| Compound | Space group | Functional | Result |
|---|---|---|---|
| BaCu9Ge4 | I4/mcm | r2SCAN meta-GGA | mass density 8.08 g/cc; energy relative to competing phases -11 meV atom⁻¹; cohesive energy 3.92 eV/atom; DOS at EF 0.18 per eV per atom |
| Pt2InSb | P-6m2 | r2SCAN+rVV10 | mass density 12.92 g/cc; energy relative to competing phases -2 meV atom⁻¹; cohesive energy 4.98 eV/atom; DOS at EF 0.36 per eV per atom |
| Sr3As4 | Fdd2 | r2SCAN+rVV10 | mass density 4.72 g/cc; energy relative to competing phases -11 meV atom⁻¹; cohesive energy 3.75 eV/atom |
| Li2Sn2Se3 | P21/c | r2SCAN+rVV10 | mass density 4.74 g/cc; energy relative to competing phases 86 meV atom⁻¹; cohesive energy 3.41 eV/atom |
| LiPt6Zn2 | P42/mnm | r2SCAN meta-GGA | mass density 16.80 g/cc; energy relative to competing phases 55 meV atom⁻¹; cohesive energy 4.73 eV/atom; DOS at EF 0.35 per eV per atom |
| SmRhH3 | Cmcm | r2SCAN meta-GGA | mass density 8.03 g/cc; energy relative to competing phases -45 meV atom⁻¹; DOS at EF 0.11 per eV per atom |
| In2Ti2O7 | Pnma | r2SCAN meta-GGA | mass density 5.90 g/cc; energy relative to competing phases 71 meV atom⁻¹; cohesive energy 5.68 eV/atom |
| CuHg2AlTe4 | Pmn21 | r2SCAN meta-GGA | mass density 6.69 g/cc; energy relative to competing phases 9 meV atom⁻¹; cohesive energy 2.49 eV/atom |